{"compound": "shorted PbTiO3 FeCAP (P4mm phase, (001) orientation) with SrO-terminated SrNbO3(001) on both sides", "system": "single-domain TiO2-terminated slab, 17 cation layers thick, cubic perovskite SrNbO3 constrained to the slab's in-plane lattice, abrupt contacts", "method": "TASK on r²SCAN+rVV10 geometries", "remark": "not checked against measurements; sensitive to the k-mesh; carriers spilled into the film in r2SCAN+rVV10, so barriers and fields reflect a pinned band edge, not the interface", "out-of-plane electric field E_z inside the film (negative if antiparallel to P) [MV/cm]": -1.5}
{"compound": "polar Pca2_1 ZrO2(001) slab between two RhAl(110) electrodes held at the same potential", "system": "8 cation monolayers, single-domain state, abrupt contacts to CsCl-type RhAl strained onto the film, P defined relative to centrosymmetric cubic fluorite", "method": "TASK on r²SCAN+rVV10 geometries", "remark": "not checked against measurements", "out-of-plane electric field E_z inside the film (negative if antiparallel to P) [MV/cm]": 1.7}
{"compound": "a shorted capacitor of wurtzite Al0.67Sc0.33N (0001) between Mo(110) electrodes", "system": "6 cation planes thick, ordered alloy with zigzag chains of the rarer cation, bcc Mo strained to fit the film, abrupt single-domain model", "method": "TASK on r²SCAN+rVV10 geometries", "remark": "not checked against measurements; the film is so thin that its interfaces distort its middle", "out-of-plane electric field E_z inside the film (negative if antiparallel to P) [MV/cm]": 4.3}
{"compound": "a shorted capacitor of polar (Pca21) HfO2 (001) between RuAl(110) electrodes", "system": "8 cation planes thick, CsCl-type RuAl strained to fit the film, abrupt single-domain model, polarization counted from cubic fluorite", "method": "LDA on r²SCAN+rVV10 geometries", "remark": "not checked against measurements", "out-of-plane electric field E_z inside the film (negative if antiparallel to P) [MV/cm]": 2.4}
{"compound": "(001)-oriented ferroelectric BaTiO3 film (P4mm) sandwiched between short-circuited rhodium-terminated RhAl(001) electrodes", "system": "16 cation planes thick, ending in TiO2 below and BaO above, CsCl-type RhAl strained to fit the film, abrupt single-domain model, polarized toward the top interface", "method": "LDA on r²SCAN+rVV10 geometries", "remark": "not checked against measurements; the electrode is strained by up to 5.7%; a band edge may be pinned at the Fermi level", "out-of-plane electric field E_z inside the film (negative if antiparallel to P) [MV/cm]": 0.4}
{"compound": "T-phase (P4mm) PbTiO3 (001) layer between two grounded Pd (001) contacts", "system": "17 cation planes thick, ending in PbO, fcc Pd strained to fit the film, abrupt single-domain model", "method": "LDA on r²SCAN+rVV10 geometries", "remark": "not checked against measurements", "out-of-plane electric field E_z inside the film (negative if antiparallel to P) [MV/cm]": -2.1}
{"compound": "a shorted capacitor of tetragonal (P4mm) BaTiO3 (001) between SrO-ended SrRuO3(001) electrodes", "system": "17 cation planes thick, ending in TiO2, cubic perovskite SrRuO3 strained to fit the film, abrupt single-domain model, with Al in place of all the outermost cations at its top interface, polarized toward the top interface", "method": "r²SCAN+rVV10", "remark": "not checked against measurements; sensitive to spin", "out-of-plane electric field E_z inside the film (negative if antiparallel to P) [MV/cm]": 0.1}
{"compound": "orthorhombic (Pca2_1) Hf0.5Zr0.5O2(001) ferroelectric capacitor with N-terminated MoN(0001) electrodes at zero bias", "system": "8 cation layers thick, ordered alloy, NiAs-type MoN strained to match the film, abrupt interfaces, single domain, polarization relative to cubic fluorite", "method": "PBEsol in Quantum ESPRESSO on r²SCAN+rVV10 geometries", "remark": "not checked against measurements; the electrode is strained by up to 8.1%; an electrode reconstructed", "out-of-plane electric field E_z inside the film (negative if antiparallel to P) [MV/cm]": 1.9}
{"compound": "orthorhombic (Pca2_1) ZrO2(001) ferroelectric capacitor with Hf-terminated HfN(111) electrodes at zero bias", "system": "8-cation-layer film, NaCl-type HfN coherently strained to it, single domain, atomically abrupt interfaces, cubic fluorite as the polarization reference", "method": "TASK on r²SCAN+rVV10 geometries", "remark": "not checked against measurements; a band edge is near the Fermi level in r2SCAN+rVV10, so carriers may spill into the film", "out-of-plane electric field E_z inside the film (negative if antiparallel to P) [MV/cm]": -5.7}
{"compound": "shorted parallel-plate capacitor made of (0001)-oriented WZ Al0.67Sc0.33N and (001)-oriented, cobalt-terminated CoAl electrodes", "system": "8 cation layers, cation-ordered alloy with the minority species in zigzag chains, CsCl-structured CoAl strained into lattice match with the film, sharp-interface monodomain model", "method": "PBEsol on r²SCAN+rVV10 geometries", "remark": "not checked against measurements; sensitive to spin", "out-of-plane electric field E_z inside the film (negative if antiparallel to P) [MV/cm]": -6.0}
{"compound": "shorted PbTiO3 FeCAP (P4mm phase, (001) orientation) with SrO-terminated SrRuO3(001) on both sides", "system": "17 cation planes thick, ending in TiO2, cubic perovskite SrRuO3 strained to fit the film, abrupt single-domain model, with Sn in place of all the outermost cations at its top interface, polarized away from the top interface", "method": "RPBE on r²SCAN+rVV10 geometries", "remark": "not checked against measurements; sensitive to spin; carriers spilled into the film in r2SCAN+rVV10, so barriers and fields reflect a pinned band edge, not the interface", "out-of-plane electric field E_z inside the film (negative if antiparallel to P) [MV/cm]": -4.0}
{"compound": "wurtzite AlN(0001) capacitor with short-circuited Ta(111) electrodes", "system": "t_FE = 8 cation layers, Ta (bcc) strained to the FE, abrupt interfaces, single domain", "method": "RPBE on r²SCAN+rVV10 geometries", "remark": "not checked against measurements; an electrode reconstructed", "out-of-plane electric field E_z inside the film (negative if antiparallel to P) [MV/cm]": 0.5}
{"compound": "wurtzite AlN(0001) capacitor with short-circuited W(110) electrodes", "system": "t_FE = 8 cation layers, W (bcc) strained to the FE, abrupt interfaces, single domain", "method": "RPBE on r²SCAN+rVV10 geometries", "remark": "not checked against measurements", "out-of-plane electric field E_z inside the film (negative if antiparallel to P) [MV/cm]": 4.8}
{"compound": "short-circuited Re(0001)/HfO2(001)/Re(0001) capacitor with a polar Pca2_1 film", "system": "monodomain layer 8 cation planes thick, abrupt junctions, hcp Re strained to be commensurate with it, P taken as the difference from cubic fluorite", "method": "PBEsol on r²SCAN+rVV10 geometries", "remark": "not checked against measurements; the electrode is strained by up to 5.3%", "out-of-plane electric field E_z inside the film (negative if antiparallel to P) [MV/cm]": 5.6}
{"compound": "a shorted capacitor of polar (Pca21) ZrO2 (111) between Ir(111) electrodes", "system": "6 cation planes thick, fcc Ir strained to fit the film, abrupt single-domain model, polarization counted from cubic fluorite", "method": "PBEsol on r²SCAN+rVV10 geometries", "remark": "not checked against measurements", "out-of-plane electric field E_z inside the film (negative if antiparallel to P) [MV/cm]": 1.2}
{"compound": "short-circuited Mo(110)/Hf0.5Zr0.5O2(001)/Mo(110) capacitor with a polar Pca2_1 film", "system": "ordered-alloy slab of 8 cation planes, bcc Mo strained to fit the slab, abrupt single-domain approximation, all terminating cations at the upper interface exchanged for Al with 1/2 O taken out there for each, downward polarization with respect to cubic fluorite", "method": "PBEsol on r²SCAN+rVV10 geometries", "remark": "not checked against measurements", "out-of-plane electric field E_z inside the film (negative if antiparallel to P) [MV/cm]": -6.8}
{"compound": "a shorted capacitor of polar (Pca21) ZrO2 (001) between Ru(0001) electrodes", "system": "8 cation planes thick, hcp Ru strained to fit the film, abrupt single-domain model, polarization counted from cubic fluorite", "method": "LDA on r²SCAN+rVV10 geometries", "remark": "not checked against measurements; the electrode is strained by up to 5.5%", "out-of-plane electric field E_z inside the film (negative if antiparallel to P) [MV/cm]": 0.9}
{"compound": "tetragonal P4mm BaTiO3(001) slab between two VN(001) contacts held at the same potential", "system": "17 cation planes thick, ending in TiO2, rock-salt VN strained to fit the film, abrupt single-domain model", "method": "PBEsol on r²SCAN+rVV10 geometries", "remark": "not checked against measurements; carriers spilled into the film in r2SCAN+rVV10, so barriers and fields reflect a pinned band edge, not the interface", "out-of-plane electric field E_z inside the film (negative if antiparallel to P) [MV/cm]": -0.3}
{"compound": "a shorted capacitor of polar (Pca21) Hf0.5Zr0.5O2 (001) between CoAl(110) electrodes", "system": "8 cation planes thick, ordered alloy, CsCl-type CoAl strained to fit the film, abrupt single-domain model, polarization counted from cubic fluorite", "method": "RPBE on r²SCAN+rVV10 geometries", "remark": "not checked against measurements; the electrode is strained by up to 6.9%; sensitive to spin", "out-of-plane electric field E_z inside the film (negative if antiparallel to P) [MV/cm]": 4.5}
{"compound": "a shorted capacitor of wurtzite GaN (0001) between O-ended RuO2(101) electrodes", "system": "8 cation planes thick, rutile RuO2 strained to fit the film, single domain", "method": "RPBE on r²SCAN+rVV10 geometries", "remark": "not checked against measurements; the electrode is strained by up to 5.2%; an electrode reconstructed; an interface reacted", "out-of-plane electric field E_z inside the film (negative if antiparallel to P) [MV/cm]": -4.1}
{"compound": "short-circuited W(110)/Hf0.5Zr0.5O2(001)/W(110) capacitor with a polar Pca2_1 film", "system": "ordered-alloy slab of 8 cation planes, bcc W strained to fit the slab, abrupt single-domain approximation, all terminating cations at the upper interface exchanged for Al with 1/2 O taken out there for each, downward polarization with respect to cubic fluorite", "method": "TASK on r²SCAN+rVV10 geometries", "remark": "not checked against measurements", "out-of-plane electric field E_z inside the film (negative if antiparallel to P) [MV/cm]": -2.7}
{"compound": "short-circuited Ru(0001)/Hf0.5Zr0.5O2(111)/Ru(0001) capacitor with a polar Pca2_1 film", "system": "6 cation planes thick, ordered alloy, hcp Ru strained to fit the film, abrupt single-domain model, polarization counted from cubic fluorite, with 1 O added for each outermost cation at its top interface, polarized away from the top interface", "method": "r²SCAN+rVV10", "remark": "not checked against measurements", "out-of-plane electric field E_z inside the film (negative if antiparallel to P) [MV/cm]": -4.1}
{"compound": "T-phase (P4mm) BaTiO3 (001) layer between two grounded Pt (001) contacts", "system": "thickness 17 cation planes, terminated by BaO, in-plane biaxial strain -1%, face-centered cubic platinum strained to match the ferroelectric, abrupt junctions, single-domain state", "method": "PBEsol on r²SCAN+rVV10 geometries", "remark": "not checked against measurements", "out-of-plane electric field E_z inside the film (negative if antiparallel to P) [MV/cm]": 1.3}
{"compound": "shorted parallel-plate capacitor made of (0001)-oriented WZ Al0.67Sc0.33N and (111)-oriented, tantalum-terminated TaN electrodes", "system": "8-cation-plane alloy slab with ordered zigzag chains of the minor cation, TaN in the NaCl structure epitaxially strained to the slab, atomically abrupt contacts, no domain walls", "method": "self-consistent HSE06 on r²SCAN+rVV10 geometries", "remark": "not checked against measurements; the electrode is strained by up to 5.4%; a band edge is near the Fermi level in r2SCAN+rVV10, so carriers may spill into the film; a hybrid is unreliable in the metal", "out-of-plane electric field E_z inside the film (negative if antiparallel to P) [MV/cm]": -5.2}